Within SevenNet-l3i5+D3(BJ) (machine-learned potential), the β-Si3N4 (0001) surface (P63/m, No. 176) (4.4 Å thick layer) is found to have an E_surf of 3.15 J/m2. In the lab, Si3N4 (phase not stated) shows a mean surface energy of 1.8 J/m² (clean powder surface). The (110) surface of AgCd (Pm-3m) (7.0 Å film) was studied in DFT (r2SCAN), where its ⟨d_NN⟩ equals 2.898 Å, its vertical distance between the film's topmost and bottommost nuclei equals 5.075 Å and its minimum interatomic distance equals 2.892 Å.